DFT results

Calculations on an O atom (bonded to 2 Ga and 1 Zn; 2.92 Å from the defect) at interstitial H (charge -1; as H on metal; nearest metals Zn at 1.6 Å, In at 2.0 Å, Zn at 2.5 Å, Zn at 2.5 Å and Ga at 3.0 Å) in amorphous InGaZnO4 with r²SCAN (remark: such values missed their lab check; a learned potential made the glass; usually not the lowest form at this charge) yield a nuclear quadrupole coupling constant C_Q of ¹⁷O of 5.42 MHz and a quadrupole asymmetry parameter η of 0.79.